Simulation summary

With r2SCAN+SOC, we obtain for a scandium-for-zirconium substitution (Sc$_{Zr}$) in ZrCuGe (space group Pnma) (1/8 substitution) a density of states within about 0.4 eV of the Fermi level of 0.414 states/eV per atom.
Calculations on CaMnOS(100) (space group Cmc2$_{1}$) (5.6 Å thick film) with r2SCAN (remark: not the ground state) yield an ionization energy of 3.8 eV.
As measured, Pb4SO7 (phase not stated) has a formation enthalpy of -403 kcal/mol (298 K). With r2SCAN, we obtain for Pb4SO7 (space group R3) a formation energy of -0.8 eV/atom.
With LAK, we obtain for Pb$_{3}$Ti$_{2}$SnO$_{9}$ (space group Cm) a formation energy of -2.3 eV/atom.
Calculations on KRbCo$_{4}$Se$_{4}$ (space group Cmmm) with LDA (remark: doubtful: it includes the strain energy of another functional's geometry) yield an energy of mixing from RbCo2Se2 and KCo2Se2 in the I4/mmm structure of 3.285 meV/atom.
Calculations on Hg6Zn5CdSe4Te8 (space group Fmm2) with SOGGA (remark: doubtful: it includes the strain energy of another functional's geometry) yield an energy of mixing from Hg3Zn3Se2Te4 and Hg3Cd3Se2Te4 in the Pmm2 structure of 2.286 meV/atom.
Calculations on Zr$_{2}$SSe$_{3}$ (space group P$\bar{1}$) with rev-vdW-DF2 yield a volume of 25 Å³/atom.
Calculations on CdZn$_{3}$S$_{4}$(010) (space group Cm) (7.7 Å thick film) with HSE06 yield a mean distance to the nearest neighbour of 2.312 Å, a distance between the film's outermost nuclei of 6.410 Å and a shortest distance between two atoms of 2.254 Å.